Computed values

the reaction MoO2I2(g) + 2 N2H4(g) → Mo(s) + 2 H2(g) + 2 N2(g) + 2 H2O(g) + 2 I(g)
functional: optB88-vdW//rev-vdW-DF2
remark: this method missed its lab check, putting depositions too far uphill
ΔE_elec of reaction: 2.39 eV
free energy change of the reaction at 200 °C, 1 bar of each gas: -1.09 eV
free energy change of the reaction at 300 °C, 1 bar of each gas: -1.69 eV
free energy change of the reaction at 400 °C, 1 bar of each gas: -2.30 eV

reaction 2 Ru(EtCp)2(g) + 3 SiH4(g) → Ru2Si3(s) + 8/3 cyclo[C(CHCH3)CHCHCHCH](g) + 8/3 C2H4(g) + 4 CH4(g)
functional: rev-vdW-DF2
remark: this method missed its lab check, putting depositions too far uphill
ΔE_elec of reaction: -3.49 eV
free energy change of the reaction at 200 °C, 1 bar of each gas: -6.60 eV
free energy change of the reaction at 300 °C, 1 bar of each gas: -7.32 eV
free energy change of the reaction at 400 °C, 1 bar of each gas: -8.04 eV